DFT results

Task: estimate the DFT-r2SCAN result for an O atom (bonded to 1 In, 1 Ga and 1 Zn; to 1 In, 1 Ga and 2 Zn without the defect; 1.85 Å from the defect) at an O vacancy (charge +2; the missing O was bonded to 1 In and 3 Zn; nearest metals In at 2.2 Å, Zn at 2.3 Å, Zn at 2.4 Å, Zn at 2.5 Å and Ga at 3.6 Å) in amorphous InGaZnO4 of low density (5.24 g/cm³) (remark: such values missed their lab check; a learned potential made the glass; includes a lasting rearrangement of the glass).
Answer: quadrupole coupling C_Q of ¹⁷O 5.77 MHz and field-gradient asymmetry η 0.41